Simulation summary

Hf3S5Te (P31m), neutral F interstitial, 27-atom cell, from the pure elements
functional: r2SCAN+D3(BJ)
formation energy E_f: -1.8 eV

Ba3Sr2Pd (Immm)
functional: MS-PBEl
electronic DOS in a window of about ±0.2 eV centered on the Fermi energy: 0.973 states/eV per atom

Sr2In3 (Fdd2), neutral Sr vacancy, 30-atom cell
functional: optB88-vdW
electronic DOS in a window of about ±0.4 eV centered on the Fermi energy: 0.630 states/eV per atom

InGaAl4Sb6 (Pm), Hg-on-In substitution, 1 out of 4
functional: r2SCAN+rVV10
remark: doubtful
substitutional energy: 1.0 eV

Au9Sn (C2/m), (100) surface, 18.6 Å film
functional: HSE06
work function φ: 5.0 eV

Ta4Nb3 (R-3m), (0001) surface, 6.6 Å film
functional: r2SCAN
average nearest-neighbor distance: 2.671 Å
distance between the top and bottom atomic planes of the slab: 4.994 Å
shortest nearest-neighbor distance: 2.497 Å

Mg2Pt4AlSi3 (P-4m2), neutral Si-on-Mg antisite, 40-atom cell, from the pure elements
functional: SCAN+rVV10
remark: doubtful: it includes the strain energy of another functional's geometry
formation energy E_f: 2.5 eV

Zn3HgS2Se2 (C2)
functional: r2SCAN
calculated band gap: 1.5 eV